Calculated properties

According to GGA-PBE, AlNi2W (space group Fm-3m) has a density of electronic states g(E) within roughly 0.2 eV on either side of the Fermi level of 0.669 states/eV per atom, a mean Fermi velocity ⟨v_F⟩ of 3.822 10⁵ m/s, a Voigt–Reuss–Hill shear modulus of 47.60 GPa, a polycrystalline Young's modulus (Hill) of 132.9 GPa, a C11 of 228.5 GPa and a C12 of 203.6 GPa.